DFT results

Compound	Functional	Remark	Result
P42/m La2Pd2O5(111) on I-42d SiO2(100)	r2SCAN+rVV10 with HSE06 band edges	-	valence band offset of La<sub>2</sub>Pd<sub>2</sub>O<sub>5</sub> with respect to SiO<sub>2</sub> 2.72 eV; conduction band offset of La<sub>2</sub>Pd<sub>2</sub>O<sub>5</sub> with respect to SiO<sub>2</sub> -2.25 eV
tetragonal ZnSnP<sub>2</sub>(101) on a tetragonal MgSiAs<sub>2</sub>(101) substrate, fit 2	r2SCAN+rVV10	-	work of separation 1.86 J/m²; d<sub>min</sub> across the interface 2.27 Å; dipole-induced energy shift at the interface 0.45 eV
Ba/diamond(110) metal-semiconductor junction	DFT-r2SCAN	-	interfacial energy γ 3.61 J/m²
film of tetragonal MoSi<sub>2</sub>(001) on benitoite-type BaTiSi<sub>3</sub>O<sub>9</sub>(0001)	r2SCAN+rVV10 with HSE06 band edges	this method failed a lab check: a barrier's change between two metals on one substrate	electron Schottky barrier 1.16 eV; hole Schottky barrier 3.91 eV
orthorhombic PdSi(111) on a cubic GaSb(110) substrate	r2SCAN+rVV10	-	minimum atom–atom distance between film and substrate 2.56 Å; dipole-induced potential shift at the interface 0.08 eV
film of rhombohedral Ti<sub>2</sub>O<sub>3</sub>(0001) on cubic GaSb(111)A	r2SCAN+rVV10 with HSE06 band edges	this method failed a lab check: a barrier's change between two metals on one substrate	electron Schottky barrier 0.33 eV; hole Schottky barrier 0.28 eV
orthorhombic Sr<sub>2</sub>Nb<sub>2</sub>O<sub>7</sub>(010) on a SiO<sub>2</sub>(100) (P4<sub>1</sub>2<sub>1</sub>2) substrate	r2SCAN+rVV10	-	minimum atom–atom distance between film and substrate 1.62 Å
film of crystalline Ni<sub>3</sub>Ti on amorphous HfSiO<sub>4</sub>, with 7 interfacial O atoms per nm²	r2SCAN with HSE06 band edges	a learned potential made the glass; doubtful	hole Schottky barrier 3.87 eV